First-principles data

BaVHO$_{2}$ (No. 63) by r2SCAN+U+rVV10 => computed band-gap energy 1.19 eV